DFT results

Calculations on an O atom (in a molecule with no bond to the surface; bonded to H and C; donating an H bond to O) of intact adsorbed CF3COOH on amorphous SiO2 with 4.1 Si-CH3 groups/nm² (θ = 0.69 nm⁻²) with PBEsol ΔSCF on r²SCAN+rVV10 geometries (remark: its lab check passed, but had no case like this; one small patch, and a learned potential made the glass) yield a core-level O 1s binding energy (from the vacuum level of the adsorbate-free surface, calibrated to one measured line) of 539.13 eV and a core-level O 1s binding-energy shift (relative to the substrate's own line) of 1.82 eV. With HSE06 ΔSCF on r²SCAN+rVV10 geometries, we obtain for a surface O atom (bonded to H, and to Si of the adsorbate; donating an H bond to O; 0.9 Å below the adsorbate-free surface's top heavy atom) beside reacted SiCl2 (turned into Cl2HOSi (with OH from the slab, on Al)) on amorphous Al2O3 bearing 7.2 OH groups per square nanometer (θ = 0.90 nm⁻²) (remark: its lab check passed, but had no case like this; one small patch, and a learned potential made the glass; the surface is metastable, as it has a lower form; other products may be lower) a core-level O 1s binding energy (from the vacuum level of the adsorbate-free surface, calibrated to one measured line) of 536.97 eV and a core-level O 1s binding-energy shift (relative to the substrate's own line) of 0.98 eV.